DFT results

formula & symmetry & system & measured & theory & computed Eg [eV] \\
\hline
zinc-blende BP & F-43m & - & band gap = 2.0 eV (adamantine, 300 K) & DFT-HSE06 & 2.02 \\
orthorhombic BaSi(0 0 1) & Cmcm, #63 & t_film = 4.1 Å & - & PBE+D3(BJ) & 0.00 \\